We ran hybrid DFT (HSE06) on Rb7LiHf22Te48 in P1 and found that its calculated direct band gap is 0.56 eV.
We ran hybrid DFT (HSE06) on CuHgSiPS2 in C222_1 and found that its calculated direct band gap is 1.85 eV, its calculated fundamental gap including spin–orbit effects is 1.83 eV, its density is 5.31 g/cm³ and its energy relative to competing phases is 51 meV/atom.
When Ba6ZrO8 in Fm-3m is calculated with hybrid DFT (HSE06), the calculated direct band gap is 4.00 eV and the calculated fundamental gap including spin–orbit effects is 3.92 eV.
We ran hybrid DFT (HSE06) on Na2SiO3 (disodium metasilicate) in Cc and found that its calculated direct band gap is 5.84 eV.